Crystal  System  Functional  Remark  Result
parallel bilayer of ZnBr$_{2}$ in the CdI$_{2}$ structure on ZrSe$_{2}$, stacking AbC–BcA  anion positions in capital letters, lowest plane first, strained to remove the lattice mismatch  r²SCAN+rVV10  not checked against measurements; rough, as the fitted sliding curve is poor  interlayer shear mode of rigid layers 12.2 cm-1
bilayer of H-MoSeTe (Se-Mo-Te from the bottom) on H-MoSeTe (Te-Mo-Se from the bottom) in AbA BaB stacking  stacking sequence read from the bottom up, capital letters denote anions  optB86b-vdW  not checked against measurements  interlayer shear mode of rigid layers 15.5 cm-1; interlayer breathing mode of rigid layers 29.1 cm-1